Simulation summary

crystal & symmetry & case & theory & result \\
\hline
NaMg2AlSe4 & I-42m & (100) surface, 12.6 Å film & BLYP+D3 & ionisation energy 5.11 eV \\
(1 1 0)-oriented intermetallic FeNiZn2 surface & P4/mmm, no. 123 & 5.5 Å slab & PET-OMat-S (machine-learned potential) & surface energy 1.58 J m⁻² \\
HfGeO4 & P21212 & - & sX-LDA & computed smallest valence-to-conduction band gap at the same k-point 4.862 eV \\
α′-Ag3In & - & Ti_In center, 1/8 substitution & r2SCAN+rVV10+SOC & substitution energy 0.74 eV \\
intermetallic Zr2VFe3 & P6_3/mmc, no. 194 & Sn_V center, 1/6 substitution & GGA-PBEsol & average DOS within approximately ±0.4 eV of the Fermi level 1.086 states/eV per atom; near-E_F spin polarization -14.57 %; total spin magnetic moment of the cell 15.52 μB; highest spin moment of any atom 1.313 μB \\
SrZnCl4 (strontium zinc chloride) & I4_1/a, no. 88 & - & GGA-PBEsol & bulk modulus 38 GPa \\
Hf5Zr2N2 (hafnium zirconium nitride) & C2/m, no. 12 & (0 1 0) surface, 4.4 Å slab & GGA-PBEsol & average DOS within approximately ±0.2 eV of the Fermi level 0.617 states/eV per atom \\
Y8NSe3S3 & R-3m, no. 166 & neutral Y_i center, 30-atom supercell, referenced to the pure elements & GGA-PBEsol & formation energy 2.59 eV \\